r2SCAN predicts that U2Ti3Si4 (P21/c) has a Si–Si nearest-neighbor distance of 2.48 Å, a NN Ti–Si separation of 2.59 Å and a NN U–Si separation of 2.84 Å.
As measured, CaFe2O4 (orthorhombic, Pnma) has a band gap of 1.9 eV. HSE06 predicts that CaFe2O4 (Pmmn) has a calculated minimum direct band gap of 2.49 eV.
HSE06 gives Na3Tl(PO4)2 (C2/m) a calculated band gap Eg of 3.6 eV.
r2SCAN+rVV10 predicts that Fr2RbYBr6 (Fm-3m) has a volume of 42 Å³/atom.
r2SCAN predicts that Ca4Ta2O9 (Pbcn) has an electric field gradient Vzz at Ta of 14.0 ×10²¹ V/m², an EFG asymmetry parameter η at the Ta site of 0.43, a Ta quadrupolar coupling constant CQ (absolute value) of 1072 MHz and a highest Ta NQR frequency of 225 MHz.
r2SCAN+rVV10 gives AgSb3Te4 (I4/mmm) a C11 of 128 GPa, a C12 of 22.8 GPa, a C13 of 20.2 GPa, a C33 of 133 GPa, a C44 of 8.3 GPa and a C66 of 6.9 GPa.
r2SCAN+rVV10 predicts that PbEuI4 (P2/m) has an enthalpy of formation of -1.3 eV atom⁻¹.
r2SCAN gives ScPd2AuZn2 (P-3m1) an ωp of 6.13 eV, an RMS Fermi velocity of 7.04 ×10⁵ m/s, a ρλ of 9.50 ×10⁻¹⁶ Ω m², a lowest plasma frequency ωp of 5.83 eV, a maximum plasma frequency of 6.28 eV and a figure of merit ρλ along the optimal transport axis of 9.29 ×10⁻¹⁶ Ω m².